## monoclinic zirconia, pair made of a Ga-on-Zr substitution and a Ga-on-Zr substitution, charge -1, spin 1/2, about C1 symmetry, nucleus: O with 2 Zr at 2.02 to 2.04 Å and 1 Ga at 2.07 Å, 2.56 Å from the atom with the most spin
HSE06 results
remark: this charge is never the stable one
p-projected spin magnetization within the atom's PAW sphere: 0.039 electrons